DFT results

With RPBE, we obtain for N at the coincidence interface of Ru(0001) with N-terminated wurtzite AlN(000-1) (1 solute per 0.76 nm², 4:3 surface unit cell match, twist angle 30°, AlN strain 0.5% and 0.5%) (remark: the same calculation in r2SCAN missed its lab check; an idealized interface, with no sites tried inside the AlN; includes a transfer of charge that parted faces wouldn't have) a ΔW_sep per solute atom (Rice-Wang), solute on the AlN fracture surface, negative for embrittlement of -2.17 eV.
With ωB97M(2)//PBE0-D3(BJ), we obtain for the gas-phase reaction GeF4 + NH3 → GeF3(NH2) + HF (remark: not checked against measurements; the barrier from the reactants' complex may be much higher) a H_TS − ΣH(separated reactants) at 298 K, one step of 41.8 kJ/mol.
Calculations on the 4-cation-layer unsupported (101) slab of anatase TiO2 (space group I41/amd) (adsorbate-free) with r2SCAN+rVV10 (remark: not checked against measurements; the k-mesh can miss a band edge) yield an E_vac − E_VBM averaged over both surfaces of 7.74 eV, an electron affinity averaged over both surfaces of 5.00 eV and a calculated VBM–CBM gap (counting any surface states) of 2.7 eV.
Calculations on the reaction HfCl4 → HfCl3* + Cl* at a full inhibitor layer of butyl(dimethylamino)dimethylsilane (bound by SiMe2(nBu)(NMe2) → SiC8H20N* + ½ H2; 2.0 per nm²) on clean tungsten (110) surface (1.48 nm² surface unit cell, gas-phase pressure of 10 Pa) with transition-state theory on r2SCAN+rVV10 (remark: not checked against measurements; from a constrained structure, not a true saddle; the inhibitors move aside, over an unknown barrier; the top may be a constrained point on the way into the layer; with estimated vibrations) yield a log10 of the back-reaction rate constant in s⁻¹ at 250 °C of 2.9 and a log₁₀ of the forward reaction rate per surface site (s⁻¹) at 250 °C, back reaction ignored of 4.1.
With HSE06 on r2SCAN+rVV10 geometries, we obtain for a freestanding (100)-oriented ZrO2 thin film 6 cation layers thick, cut from the ferroelectric orthorhombic Pca2_1 phase (c as the polar axis, uptake of 1 H2O per surface in a 26 Å² cell) (remark: not checked against measurements) an energy with respect to the bulk monoclinic (P21/c) phase and isolated H2O at 0 K of 160.2 meV per cation and a ΔE_bulk of the parent phase relative to the m-phase (P21/c) of 62.7 meV per cation.
Calculations on vanadium (V, which isn't a vacancy) on Si's site in α-quartz SiO2 (P3221) (charge -1, spin 1, about C2 symmetry, nucleus: Si with 4 O at 1.58 to 1.63 Å, 3.16 Å from the atom with the most spin, mean of 2 alike, the lower in isotropic coupling's size of 2 such) with HSE06 hybrid DFT yield a ∫(ρ↑ − ρ↓) dV over the atom's Voronoi cell of 0.004 electrons, a net s-electron spin within the atom's projector augmented-wave sphere of 0.001 electrons, a local p-channel spin population (PAW-sphere projection) of 0.002 electrons and a N_d↑ − N_d↓ in the atom's PAW sphere of 0.001 electrons.
With HSE06 on r2SCAN geometries, we obtain for an O atom (bonded to 1 Ga and 2 Zn; 3.45 Å from the defect) at an O vacancy holding two H (charge +2; as one H on metal and a hydroxyl; the missing O was bonded to 2 In and 1 Ga; nearest metals Ga at 1.7 Å, In at 2.0 Å, In at 2.3 Å, In at 3.6 Å and Zn at 4.6 Å) in amorphous InGaZnO4 of low density (4.75 g/cm³) (remark: such values missed their lab check; a learned potential made the glass) a ¹⁷O NMR quadrupolar coupling parameter C_Q of 5.65 MHz.
With r2SCAN-D4/SMD//B3LYP-D4, we obtain for Si-O bond breaking (silylated oxide or low-k film cluster: SiF3-OSi(CH3)3, etching species: OH⁻, solvent: water) (associative attack at 1 molar etchant, with 3 more water molecules included explicitly) (remark: this method missed its lab check; no saddle was found, so a constrained structure stands in for it) a Gibbs free energy of the first transition state (Si-O bond formation and H transfer) relative to the separated reactants at 25 °C of 32.2 kJ/mol.
Calculations on the V_Si defect in sinoite (disilicon dinitride oxide) (charge 0, atom: O with 1 Si at 1.56 Å, 2.5 Å from the defect) with r2SCAN meta-GGA (remark: the vacancy's electrons may be shared out unevenly) yield a ground-state partial charge on oxygen from Bader analysis of -1.52 e and a change in O Bader charge relative to the perfect crystal of 0.12 e.
With PBE0-D3(BJ)//ωB97X-D3(BJ), we obtain for the HfHF2⁻ + H dissociation channel of electron attachment to an isolated HfH2F2 molecule (remark: not checked against measurements) a reaction threshold energy from thermochemistry at 0 K of 2.50 eV.
With r2SCAN + harmonic transition-state theory, we obtain for O_i migration in rhodium (Fm-3m) (remark: this method missed its lab check on diffusivities) a log10 diffusivity (m²/s, T = 100 °C) of -26.8, a log10 diffusivity (m²/s, T = 400 °C) of -17.7, a log10 diffusivity (m²/s, T = 800 °C) of -13.4, an Arrhenius activation energy E_a of diffusion at 400 °C of 1.53 eV and a log10 D_0 (D_0 in m²/s, T = 400 °C) of -6.2.
With r2SCAN ΔSCF, we obtain for a Ga atom (neighbours O at 1.81, 1.84, 1.85 and 1.91 Å; nearest metal Ga at 3.12 Å; 2.4 Å from the defect) at interstitial H (charge +1; as a hydroxyl; nearest metals Ga at 2.3 Å, Ga at 2.4 Å, Ga at 2.4 Å, Ga at 2.8 Å and Ga at 3.0 Å) in amorphous Ga2O3 (remark: not checked against measurements; a learned potential made the glass; without the cell's charged background, about 0.2 eV higher per unit of positive charge) a Ga 2p core-level binding energy shift relative to the Ga average in the defect-free film of 0.55 eV.
With r2SCAN-D4//ωB97X-D3(BJ), we obtain for the I⁻ + Ga channel in DEA to gaseous GaI (remark: not checked against measurements) a reaction threshold energy from thermochemistry at 0 K of 0.51 eV.
With ωB97X-D3(BJ), we obtain for the transition state of the gas-phase addition MoO2F2 + SiH4 → MoH(O)(SiH3O)F2 (singlet path) a distance between the Si and H atoms of the bond being broken of 1.72 Å, a bond order (Mayer) of the Si–H bond undergoing cleavage of 0.40, a Mo···H separation in the nascent bond of 1.82 Å, a MBO(Mo···H) for the bond being formed of 0.54, a Si···O separation in the nascent bond of 1.92 Å and a MBO(Si···O) for the bond being formed of 0.57.
With r2SCAN+rVV10, we obtain for Sc-doped antipolar orthorhombic Pbca Hf0.5Zr0.5O2 with 6.25% Sc on the cation sites and 1.56% charge-compensating O vacancies on the O sites (lattice-matched to the polar phase's (111) plane under -2% biaxial strain, own minimum-energy orientation, cation disorder from a single Hf15Zr15Sc2O63 SQS) a volume per cation site of 32.60 Å3 and a mean biaxial stress (tension positive) of -7.8 GPa.
Calculations on nickel on the molybdenum sublattice at the γ_us configuration for (110) slip by 1/2[1-11] in molybdenum (Im-3m) with r2SCAN meta-GGA (remark: not checked against measurements) yield an E_seg at the site nearest the fault plane, negative for binding of -0.826 eV and a change in fault energy per 1% of sites, estimated for a dilute random solid solution of -44.1 mJ/m².
With DFT (PBEsol), we obtain for the Rh_Ti defect in rock-salt titanium carbide (Fm-3m) (remark: not checked against measurements) a trace of the relaxation volume tensor of -0.5 Å3, a slope of the defect formation energy versus biaxial strain in the (001) plane (tensile positive) of 13 meV/% and a formation energy change per unit tensile strain under [100] uniaxial stress of 5 meV/%.
Calculations on one Mg atom on a free-standing GaS monolayer missing one S atom from its upper face with rev-vdW-DF2 on r2SCAN+rVV10 geometries (remark: the same calculation in r2SCAN+rVV10 missed its lab check; a lower state that displaces an atom of the sheet isn't counted) yield a binding strength at the deepest site, measured from the isolated atom (positive if bound) of 0.57 eV and an energy relative to an adatom on the pristine sheet at its deepest site of -0.40 eV.
With r2SCAN meta-GGA, we obtain for a Zn atom (bonded to 3 O; to 4 O without the defect; 2.12 Å from the defect) at an O vacancy (charge 0; the missing O was bonded to 2 Ga and 2 Zn; nearest metals Ga at 1.4 Å, Ga at 1.6 Å, Zn at 2.1 Å, Zn at 2.5 Å and Zn at 3.3 Å) in amorphous oxide with a metal composition of In:Ga:Zn = 1:3:6 (remark: not checked against measurements; a learned potential made the glass; with the core hole its sign may differ) an initial-state contribution to the Zn 1s binding energy shift from the average over Zn atoms in the defect-free film of 0.28 eV and a defect-induced initial-state shift in the Zn 1s binding energy of the same atom of 0.60 eV.
With HSE06 ΔSCF on r2SCAN geometries, we obtain for the F_i–O_i pair in diamond cubic silicon (charge -1, atom: O with 2 Si at 1.65 Å, part of the defect) (remark: such values missed their lab check; one k-point can split like atoms by about 0.3 eV) a ΔE_B(O 1s) relative to O_i (q = 0) of -0.56 eV.
Calculations on a freestanding 1.24 nm thick membrane with (100) surface orientation, made of cobalt disilicide (Fm-3m) (9 atomic layers, Si-terminated on both sides, ordered Cl adlayer of 7.1 atoms/nm² on the top surface, T = 300 K, transport along [011]) with PBEsol on rescaled r2SCAN geometries (remark: not checked against measurements) yield a ballistic conductance per unit width for a Fermi level shift of -0.2 eV of 13.0 G₀/nm, a ballistic conductance per unit width for a Fermi level shift of -0.1 eV of 12.5 G₀/nm, a ballistic conductance per unit width for a Fermi level shift of +0.1 eV of 12.4 G₀/nm and a ballistic conductance per unit width for a Fermi level shift of +0.2 eV of 11.1 G₀/nm.
With a collision-limit estimate on ωB97M(2)//PBE0-D3(BJ), we obtain for the gas-phase reaction YI → Y + I (remark: not checked against measurements) an upper bound on log10(k∞/s⁻¹) at 200 °C of -24.9, an upper bound on log10(k∞/s⁻¹) at 300 °C of -18.0 and an upper bound on log10(k∞/s⁻¹) at 400 °C of -13.1.
Calculations on the reaction [C6H5S]* + Hf(NMe2)4 → NMe2* + [C6H5S]Hf(NMe2)3 (Hf(NMe2)4 = tetrakis(dimethylamido)hafnium) at a full inhibitor layer of benzenethiol (bound by PhSH + OH* → C6H5S* + H2O; 4.2 per nm²), less one molecule per cell, on a-HfO2 (6.7 OH/nm²) (1.19 nm² surface unit cell, gas-phase pressure of 10 Pa) with transition-state theory on r2SCAN+rVV10 (remark: not checked against measurements; from a constrained structure, not a true saddle; one patch of a glass that a learned potential made; the true top may be higher; with estimated vibrations) yield an Arrhenius activation energy at 250 °C, relative to the adsorbed state of 0.16 eV, a log10 of the prefactor of the reaction from the adsorbed state in s⁻¹ at 250 °C of 9.2, a log10 of the surface reaction rate constant relative to the adsorbed state, k in s⁻¹, T = 250 °C of 7.6, a log10 of the back-reaction rate constant in s⁻¹ at 250 °C of 12.2 and a log10 of the reaction probability per surface collision at 250 °C of -4.0.
With DFT-LDA, we obtain for Cd-doped polar orthorhombic Hf0.5Zr0.5O2 (Pca2₁) with Cd on 3.12% of cation sites and charge-compensating vacancies on 1.56% of O sites (stress-free, one Zr16Hf15CdO63 SQS, homogeneous ferroelectric reversal along the tetragonal-mediated path) (remark: the same calculation in r2SCAN+rVV10 missed its lab check; real films switch at far lower fields) an ideal coercive field from the steepest point of the switching energy profile, forward of 10.6 MV/cm and a backward intrinsic coercive field (maximum-slope estimate from the switching path) of 9.7 MV/cm.
Calculations on the acidic hydrolysis of the SiC or SiCO cluster model Si(OH)F2-CH2SiH3 at its Si–C bond by H3O⁺ in the aqueous phase (associative attack at 1 molar etchant, with 3 more water molecules included explicitly) with PBE0-D3(BJ)/SMD//B3LYP-D4 (remark: this method missed its lab check; probably too high, as the hydronium must stay beside the bond) yield a free energy of the pre-reaction complex with respect to the isolated reactants at 25 °C of 28.0 kJ/mol, an activation free energy from the separated reactants to the first transition state (Si–O bond formation) at 25 °C of 61.3 kJ/mol, a ΔG(TS2) vs. separated reactants (Si–C scission, 3 H transfers, 25 °C) of 184.3 kJ/mol and a Gibbs free energy of the product complex relative to the separated reactants at 25 °C of -29.9 kJ/mol.
Calculations on gaseous Rh(EtCp)(C2H4)2 (name: (ethylcyclopentadienyl)bis(ethylene)rhodium) with ωB97M-V//ωB97X-D3(BJ) (remark: not checked against measurements; the ion is at best metastable) yield an EA_ad of -0.13 eV and a vertical photodetachment energy of the anion of 0.56 eV.
With transition-state theory on r2SCAN+rVV10, we obtain for bis(ethylcyclopentadienyl)ruthenium adsorbed on a full inhibitor layer of trimethoxy(phenyl)silane (bound by SiPh(OMe)3 → SiC8H11O2* + CH3O*; 1.1 per nm²) on clean TiN(100) (1.78 nm² surface unit cell, gas-phase pressure of 10 Pa) (remark: not checked against measurements; with estimated vibrations) a log10 of the equilibrium fractional coverage by the intact molecule at 250 °C, ignoring reactions of -5.2.
Calculations on the reaction MoCl5 → MoCl4* + Cl* at a full inhibitor layer of aniline (bound by aniline → C6H6N* + H*; 4.5 per nm²), less one molecule per cell, on bare TiSi2(001) in the C54 phase (1.57 nm² supercell) with r2SCAN+rVV10 (remark: not checked against measurements; the inhibitors move aside, over an unknown barrier; the slab has a lower form) yield a ΔE_rxn (separated reactants → adsorbed products) of -2.57 eV.
Calculations on an O atom (bonded to 2 In and 1 Ga; 3.41 Å from the defect) at interstitial H (charge -1; as a hydroxyl; nearest metals Ga at 2.4 Å, Zn at 2.4 Å, Ga at 2.6 Å, In at 2.8 Å and Zn at 2.9 Å) in amorphous oxide with a metal composition of In:Ga:Zn = 2:2:1 with r2SCAN meta-GGA (remark: such values missed their lab check; a learned potential made the glass; it may ionize in a larger cell; metals trap two of the electrons, and in HSE06 such forms are almost never as stable as charge +1) yield a ¹⁷O NMR quadrupolar coupling parameter C_Q of 5.34 MHz and an electric field gradient asymmetry parameter of 0.24.
Calculations on Mg-Mo co-doped wurtzite GaN with 25% Mg and 8.33% Mo on the cation sites (cell and ions relaxed to zero stress, single Ga32Mg12Mo4N48 SQS cell) with r2SCAN meta-GGA (remark: not checked against measurements; the gap is narrow, which makes responses unsure) yield a static dielectric tensor component ε_11 = ε_22 at constant strain (3 ∥ c) of 12.08 and a static dielectric constant along c at fixed strain of 13.38.
With r2SCAN meta-GGA, we obtain for the fcc Ir Σ3 [1-10] ATGB with (11 11 -1)/(115) planes (remark: may include another fault beside the boundary) a nearest-neighbour Ir–Ir spacing (minimum) of 2.57 Å.
Calculations on an extra Mg atom in hydrogenated amorphous silicon nitride (SiN:H) with 20% H (charge 0, mean over cells) with HSE06 on r2SCAN geometries (remark: not checked against measurements; the glass is a bond-switching model; the guest binds to a flaw of the glass in some cells; a lower path may be missing) yield an E_m (10 Å, from lowest-energy site) of 3.00 eV.